HSE run on LuLa3N2Se2F2 (Cm, No. 8) (remark: doubtful: it includes the strain energy of another functional's geometry) finished: enthalpy of mixing ΔH_mix from the C2/m end members La2NSeF and Lu2NSeF = 44.69 meV atom⁻¹